DFT results

Q: What does r2SCAN give for an O atom (bonded to 1 In, 1 Ga and 1 Zn; 3.94 Å from the defect) at interstitial H (charge -1; as H on metal; nearest metals Ga at 1.6 Å, Zn at 1.7 Å, In at 3.3 Å, Ga at 3.4 Å and In at 3.4 Å) in a-InGaZnO₄ (low density, 5.24 g/cc) (remark: not checked against measurements; a learned potential made the glass; usually not the lowest form at this charge; without the cell's charged background, about 0.2 eV higher per unit of positive charge; with the core hole its sign may differ)?
A: The initial-state O 1s core-level shift (CLS) from the mean O binding energy in the defect-free film is -0.18 eV and the change in the atom's initial-state O 1s binding energy on introducing the defect is -0.06 eV.